First-principles data

According to r²SCAN, the germanium–carbon complex (Ge_C–Cᵢ) in diamond (carbon) (charge -1, Cs symmetry, local vibrational mode: the 5th highest of 5 found about its light atoms, mostly of atoms other than the defect's C) (remark: the defect has a further local mode, which wasn't calculated) has a harmonic isotope shift ν(¹³C) − ν(¹²C) for substitution of the defect C atom of -2.0 1/cm.
According to r²SCAN, the aluminum–carbon complex (Al_Zr–C_O) in monoclinic zirconium dioxide (charge +1, at a 3-fold site of O, C1 symmetry, local vibrational mode: the only one, an asymmetric O-C-Al stretch) (remark: its lab check passed, but had no case like this) has a harmonic isotope shift ν(¹³C) − ν(¹²C) for substitution of the defect C atom of -25.7 1/cm and a ¹⁶O → ¹⁸O isotope shift of the harmonic frequency for an O atom 1.43 Å from the defect C atom of -9.9 1/cm.